According to r2SCAN+rVV10//rev-vdW-DF2, the reaction MoH2Cp2* → MoHCp2* + H* on Mo(111) (remark: this method puts whole depositions too far uphill) has an energy change of the surface reaction, each species adsorbed on its own of -1.62 eV.